CHCCHCHC* → CCHCHC* + CH* on Al-terminated Ni2Al3(10-11) by rev-vdW-DF2 (remark: this method missed its lab check) => intrinsic activation energy of the surface step, from the adsorbed reactant 1.36 eV
V_O+H complex in a-GaZnO with Ga:Zn = 5:1 by HSE06 (relaxed in HSE06) (remark: a learned potential made the glass; not checked against measurements; leaves out levels buried in the valence band) => SD over sites of the filled KS defect level, q = -1 0.24 eV
ZnSe (F-43m) with Ga replacing 3.12% of the Zn atoms (6.9×10²⁰ cm⁻³), neutral dopants in a periodic supercell, undoped r2SCAN lattice parameters, without SOC by TASK on r2SCAN geometries (remark: not checked against measurements; its carriers are neither clearly free nor bound) => calculated band center of the majority-spin Ga s states within the gap relative to E_VBM 2.46 eV, calculated onset of the majority-spin Ga s-derived gap state above the VBM 2.24 eV, calculated maximum energy of the majority-spin Ga s-derived gap states above the VBM 2.51 eV, percent occupancy of the majority-spin Ga s level in the forbidden gap 100 %, Ga site projection of the spin-majority Ga s-derived gap state 37 %
CF2C(O)CC(CF3)O* → CF2C(O)CC(CF2)O* + F* step on a η2-CuAl(001) slab with Al/Cu termination, Miller indices referred to axes b < c < a by harmonic transition-state theory on RPBE//rev-vdW-DF2 => log10 of the forward rate constant in s⁻¹ at 200 °C 5.9, log10 of the forward rate constant in s⁻¹ at 300 °C 7.1, log10 of the forward rate constant in s⁻¹ at 400 °C 7.9, log10(k_rev/s⁻¹) at 300 °C, per site at unit coverages -4.6
otherwise H-covered diamond(001)-2×1, reaction SiH3* → SiH2* + H* (decomposition of an adsorbed fragment; the group's H moves to a surface C atom that is bonded to its site) at the two atoms of one dimer (C-SiH3 and bare C), surface supercell of 1.01 nm² by transition-state theory on rev-vdW-DF2//r2SCAN+rVV10 (remark: r2SCAN+rVV10 missed its lab check on barriers) => log10(k/s⁻¹) at 700 °C 8.9, log10(k/s⁻¹) at 900 °C 9.6, log10(k/s⁻¹) at 1100 °C 10.0
Ni(iPr-amd)2 adsorbed on Ni/Si-terminated NiSi(111) precovered with 3.9 Cl per nm², 1.54 nm² cell, iPr-amd: N,N'-diisopropylacetamidinate by r2SCAN+rVV10//rev-vdW-DF2 (remark: the same calculation in rev-vdW-DF2 missed its lab check on clean surfaces; the surface itself rearranges; the layer rearranges into a higher form than its reference, and a lower one may exist; an adsorbed state may be short-lived; the search may have missed a lower arrangement of the layer) => adsorbate binding energy (negative = attractive) -2.56 eV
hydroxylated α-cristobalite SiO2(101) (single silanols, 4.9 OH/nm²), reaction Y-O-H* + ZrCl4 → Y-O-ZrCl3* + HCl (next cycle's ligand exchange; following O-H* + YCp3 → O-Y(C5H5)2* + CpH and then O-Y(C5H5)2* + H2O → O-Y(C5H5)(OH)* + CpH and then O-Y(C5H5)(OH)* + H2O → O-Y(OH)2* + CpH; the grafted Y is bonded to three O and one OH of the surface), simulation cell of area 1.63 nm² by HSE06-D3(BJ)//r2SCAN+rVV10 (remark: not checked against measurements; a surface group had already gained or lost an atom, unlike in the equation; includes a rearrangement of the surface; the starting fragment isn't quite the equation's) => energy of adsorption of the unreacted species (exothermic taken as negative) -2.61 eV
Ga3AlP4 in P-43m, interstitial C, an ordered alloy by DD-RSH-CAM => d_NN(C–P) at q = +2 1.74 angstrom, d_NN(C–P) at q = +1 1.77 angstrom, d_NN(C–P) at q = 0 1.69 angstrom, d_NN(C–P) at q = -1 1.75 angstrom
HfO2(-111) (monoclinic, fluorinated surface, 18.3 F/nm²), reaction Hf(NH2)3* + F* + NH3(g) → Hf(NH2)4* + HF(g) at a top Hf atom (originally bonded to 6 F; already out on the surface, 6.3 Å from its lattice site), rebuilt surface, 1.31 nm² simulation cell by rev-vdW-DF2//r2SCAN+rVV10 (remark: not checked against measurements; the surface has many rebuilt forms, and lower ones may exist; the surface is metastable, as it has a lower form) => reaction energy of ligand uptake 0.99 eV
shorted FeCAP made of (001)-oriented Pca21 ZrO2 and (111)-oriented, zirconium-terminated ZrN electrodes, d = 8 cation planes, B1-phase ZrN strained to be commensurate with the film, one domain, abrupt junctions, P referred to the cubic fluorite parent phase by spin-polarized r2SCAN+rVV10 on geometries relaxed without spin (remark: the same calculation in r2SCAN+rVV10 missed its lab check; the electrode is strained by up to 6.2%; a band edge is near the Fermi level in r2SCAN+rVV10, so carriers may spill into the film; electrons in the film probably pin an interface's barrier; includes any change in the interface's bonding) => change in electron Schottky barrier height on polarization reversal (P away from minus toward the electrode) 0.59 eV
interstitial Cl in amorphous In-Zn oxide (In:Zn = 1:2), mean over sites by HSE06 + transition-state theory with r2SCAN prefactors (remark: a learned potential made the glass; not checked against measurements; a lower hop is often missed; one hop doesn't show how mobile it is) => log10 ν for the lowest-barrier Cl move to another site, ν in s⁻¹, q = -1, at 100 °C -1.8, log10 ν for the lowest-barrier Cl move to another site, ν in s⁻¹, q = -1, at 250 °C 2.2, log10 ν for the lowest-barrier Cl move to another site, ν in s⁻¹, q = -1, at 400 °C 4.5
monoclinic HfO2 in P2_1/c, #14, Li(i)-In(Hf) associate, charge +1, spin 1/2, about C1 symmetry, nucleus: O with 3 Hf at 2.13 to 2.16 Å and 1 O at 2.33 Å, with the most spin by HSE06 => p contribution to the site's PAW-sphere spin magnetisation 0.410 electrons
missing C atom near the SiO2/4H-SiC(1-100) interface, 4H-SiC, 0.2 Å in from interface 2, bonding 1 O + 3 Si by HSE06 (remark: one site in one model; a metastable level; the defect moves or rebonds away from this site; includes a wider rearrangement of the stack; this method missed its lab check; includes rebonding) => E_opt(+2 → +1) above E_V of 4H-SiC 3.24 eV, ionic relaxation energy in charge state +1 after a vertical transition from charge state +2 2.70 eV, offset ΔQ of the potential energy minima in the configuration coordinate diagram, +2/+1 12.9 amu^½ Å
non-crystalline In–Ga–Zn oxide with [In]:[Ga]:[Zn] = 2:1:3, O atom (bonded to 2 In and 2 Zn; to 3 In and 1 Zn without the defect; 3.90 Å from the defect) at interstitial H (charge +1; as a hydroxyl; nearest metals Zn at 2.2 Å, Zn at 2.4 Å, Zn at 2.4 Å, Zn at 2.5 Å and Zn at 3.2 Å) by HSE06 on r2SCAN geometries (remark: such values missed their lab check; a learned potential made the glass; includes a lasting rearrangement of the glass) => ¹⁷O quadrupolar coupling constant C_Q 1.56 MHz
GaAs, Ir(Ga), charge-neutral by r2SCAN (remark: rough, as its electronic state depends on the k-points; rough, as its distortion may be an artifact of one k-point) => Ir–As interatomic distance (3 closest As neighbours) 2.38 angstrom, spring constant along the Ir–As axis for each of the 3 nearest As atoms 9.5 eV/Å², distance between Ir and its 4th closest As neighbour 2.39 angstrom, Ir–As stretching force constant for the 4th nearest As atom 8.9 eV/Å²
amorphous In-Zn-O with In:Zn = 2:1, In atom (neighbours O at 2.01, 2.07, 2.12, 2.17 and 2.40 Å; nearest metal In at 2.93 Å; 2.29 Å from the defect) at an O vacancy (charge +2; the missing O was bonded to 3 In; nearest metals In at 2.3 Å, In at 2.3 Å, In at 2.4 Å, Zn at 3.1 Å and In at 3.6 Å) by LAK on r2SCAN geometries (remark: such values missed their lab check, which had only other elements; a learned potential made the glass) => ¹¹⁵In nuclear quadrupole coupling constant (C_Q) -337 MHz, EFG asymmetry parameter η 0.08